Formula & Space group & Case & Method & Remark & VBM depth below vacuum [eV] \\
\hline
orthorhombic MnBiS$_{2}$Cl(0 1 0) slab & Pnma & 7.7 Å thick film & DFT-r2SCAN & not the ground state & 5.4 \\